{"compound": "TiSiO4", "space_group": "C2", "system": "+1% biaxial strain parallel to (001)", "method": "PET-OMat-S (machine-learned potential)", "energy relative to the unstrained cell [meV/atom]": 2.038, "mean in-plane stress, positive in tension [GPa]": 1.570}